First-principles data

Within r2SCAN, ZrNi4 (space group Imma, No. 74) is found to have an electronic DOS at the Fermi energy of 0.50 per eV per atom.
Within r2SCAN, Zr2Ta3W (space group R-3m) is found to have an electronic DOS at the Fermi energy of 1.48 per eV per atom.